Calculated properties

Task: estimate the PBEsol result for SnInAgTe2Se2 (P1).
Answer: polycrystalline shear wave velocity 1.565 km/s, Debye temperature derived from elastic moduli 166.7 K and hole conductivity effective mass (directional harmonic mean) 0.124 mₑ

Q: What does WC give for ZrLi2P2 (P-3m1)?
A: The mean density of states in a window of roughly ±0.2 eV centred on EF is 0.110 states/eV per atom.